Calculations on CuAl2-type CuIn2 (shear strain of +3% between the [001] and [100] directions) with r²SCAN yield a mean distance to the closest neighbouring atom of 2.753 angstrom, a minimum first-shell coordination distance d_min of Cu of 2.685 angstrom and a maximum first-shell Cu–neighbour separation r_max of 2.841 angstrom.